First-principles data

Compound, System, Method, Remark, ⁷¹Ga C_Q [MHz], η (EFG)
low-density amorphous InGaZnO4 (5.24 g/cm³), "Ga atom (bonded to 4 O; 3.81 Å from the defect) at interstitial H (charge +1; as a hydroxyl; nearest metals Ga at 2.4 Å, Ga at 2.5 Å, Ga at 2.5 Å, Ga at 2.6 Å and Zn at 2.8 Å)", r2SCAN, such values missed their lab check; a learned potential made the glass, 18.6, 0.83